HSE06 hybrid DFT run on ordered Hf₀.₅Zr₀.₅O₂ in #7, complex of a Mg atom occupying a Hf lattice site and a W atom occupying a Hf lattice site, polar orthorhombic phase, Hf and Zr in alternate (001) planes, charge -2, spin 1, about C1 symmetry, nucleus: O with 1 W at 2.09 Å, 2 Zr at 2.16 to 2.25 Å and 1 Hf at 2.24 Å, 2.09 Å from the atom with the most spin finished: ¹⁷O isotropic hyperfine coupling constant = 1.42 MHz, ¹⁷O anisotropic hfi parameter (A∥ − a)/2 = 1.94 MHz, spin-up minus spin-down electron count in the atom's Voronoi cell = 0.061 electrons, spin-up minus spin-down p occupation in the atom's PAW sphere = 0.013 electrons